Compound & Symmetry & Case & Method & Remark & Result \\
\hline
Br₄CdCsRb & Ama2 & - & r²SCAN+rVV10 & - & nearest neighbours (Cd–Br) 2.61 Å; nearest neighbours (Rb–Br) 3.32 Å; nearest neighbours (Cs–Br) 3.50 Å \\
Cu₃O₁₆P₄Sr₃ & C2/c & - & r²SCAN & - & electron effective mass 28.00 m_e \\
Cl₆CrH₂ & C2/c & - & r²SCAN+U+rVV10 & - & mean Bader charge (Cr) 1.73 e; mean Bader charge (H) 0.36 e; mean Bader charge (Cl) -0.41 e \\
CuIn₂LaPt & P4/nmm & - & r²SCAN & - & nearest neighbours (Cu–In) 2.59 Å; nearest neighbours (Pt–In) 2.65 Å; nearest neighbours (La–Pt) 3.43 Å \\
LaRuSn & C2/m & - & r²SCAN & - & shear modulus 36.6 GPa; Young's modulus 94.5 GPa; Poisson ratio 0.29; density 8.22 g/cm³; hydrostatic bulk modulus 74.4 GPa; universal anisotropy index 1.3 \\
Nb₃Ru₄Zn & I4/mmm & - & r²SCAN & - & mean Bader charge (Nb) 1.22 e; mean Bader charge (Ru) -0.98 e; mean Bader charge (Zn) 0.24 e \\
Cu₄GeIn & F4̄3m & - & r²SCAN & - & wavelength (dip in reflectance) 520 nm; reflectance (dip in reflectance) 65 % \\
Nb₂PtS₄Se₂ & C2/m & - & r²SCAN+rVV10 & - & mean interband ε2 from 800 to 2500 nm 4.9 \\
AlInSe₂ & I4/mcm & - & r²SCAN+rVV10 & - & bulk modulus 38 GPa \\
lanthanum nickel manganese oxide & Fm3̄m & - & r²SCAN+U & - & field gradient Vzz (La) 0.00 ×10²¹ V/m²; field gradient Vzz (Ni) 0.00 ×10²¹ V/m²; field gradient Vzz (Mn) 0.00 ×10²¹ V/m²; field gradient Vzz (O) 6.40 ×10²¹ V/m²; field gradient's asymmetry (O) 0.00; quadrupole coupling size (O) 3.96 MHz \\
Al₃O₇SrYb & Cmm2 & - & r²SCAN & - & mean Bader charge (Sr) 1.65 e; mean Bader charge (Yb) 2.21 e; mean Bader charge (Al) 2.55 e; mean Bader charge (O) -1.65 e \\
CdNi₄Pu & F4̄3m & - & r²SCAN & - & plasma frequency 2.06 eV; rms Fermi velocity 1.66 ×10⁵ m/s; resistivity times mean free path 21.5 ×10⁻¹⁶ Ω m²; spin polarisation of current -29 % \\
Ag₁₄SbZn & Amm2 & - & r²SCAN & - & electrons per atom (filled shells, Sb 5p) 3.9; band centre from the Fermi level (filled shells, Sb 5p) -3.98 eV \\
Ag₂CaO₁₂P₄ & P4/nbm & - & r²SCAN & - & electron mass (in the ab plane) 0.52 m_e; electron mass (along c) 0.47 m_e \\
Co₄Mn₅Ru & P4/mmm & - & r²SCAN & - & permittivity at 633 nm (ε1) 7.3; permittivity at 633 nm (ε2) 17 \\
Au₂Br₄Zn & I4̄2m & - & r²SCAN+rVV10 & - & hole mass (in the ab plane) 1.6 m_e; hole mass (along c) 1.6 m_e \\
Cu₂Pt₂Zr & C2/m & - & r²SCAN & - & interband ε2 (3 eV) 15; interband ε2 (5 eV) 10 \\
As₂Ba₄Te & I4₁/amd & - & r²SCAN+rVV10 shifted to the HSE06 gap & - & refractive index at 589 nm (across c) 3.05; refractive index at 589 nm (along c) 3.64 \\
dipotassium tetrafluoroberyllate & Pnma & - & r²SCAN & - & elastic constant (C44) 13.3 GPa; elastic constant (C55) 21.9 GPa; elastic constant (C66) 21.0 GPa \\
Ca₃In₃Mg & C2/m & - & r²SCAN & - & states at the Fermi level 0.64 per eV per atom \\
AgCuPd & C2/m & - & r²SCAN & - & plasma frequency 6.62 eV; rms Fermi velocity 9.21 ×10⁵ m/s; resistivity times mean free path 10.6 ×10⁻¹⁶ Ω m²; lowest plasma frequency 6.47 eV; highest plasma frequency 6.70 eV; resistivity times mean free path along best axis 10.1 ×10⁻¹⁶ Ω m² \\
CsGdNiO3 & Cmcm & - & r²SCAN+U & - & largest spin moment within a sphere 6.85 μB; best other order less best altermagnet -11 meV per magnetic atom \\
NiPd2Pt & C2/m & - & r²SCAN & - & magnetisation 0.42 T; spin polarisation at Fermi level -54 % \\
lammerite-beta (Cu3(AsO4)2) & P21/c & - & r²SCAN+U & - & electrons per atom (filled shells, O 2p) 5.1; band centre from the valence band top (filled shells, O 2p) -2.83 eV \\
F₆LiMnV & P321 & - & r²SCAN+U shifted to the HSE06 gap & - & refractive index at long wavelengths 1.52; electronic permittivity 2.31; refractive index at 589 nm 1.53; birefringence at long wavelengths 0.004; birefringence at 589 nm 0.003; Abbe number 64 \\
Pd₄SiZn₃ & I4/mmm & - & r²SCAN & - & bulk modulus 165 GPa \\
Br₄CrIn₂ & I4/mmm & - & r²SCAN+U+rVV10 & - & site moments (Cr) 3.64 μB \\
CeCoF₈Na₂ & P2/m & - & r²SCAN+U & - & electron mass (along a) 5.7 m_e \\
HfS₅Sm₂ & Pnma & - & r²SCAN shifted to the HSE06 gap & 4f levels left out & theoretical onset above band gap 0.61 eV; onset of direct absorption at 10 per μm 3.22 eV; direct absorption at 589 nm 0.17 per μm; efficiency of an ideal solar cell 0.5 μm thick by direct absorption 11.5 % \\
Au₄Si₂Sn₂Y₃ & Immm & - & r²SCAN & - & absorption of a small sphere in water (400 to 700 nm) 13 μm²/μm³; absorption of a small sphere in water (700 to 1350 nm) 4.7 μm²/μm³ \\
Br₄Gd₄Re & P4/ncc & - & r²SCAN+rVV10 & - & nearest neighbours (Gd–Re) 2.89 Å; nearest neighbours (Gd–Br) 2.96 Å \\
BiRh₄Sb₃Sr₂ & P4̄m2 & 121Sb Mössbauer spectroscopy & r²SCAN & - & mean isomer shift against InSb 1.45 mm/s \\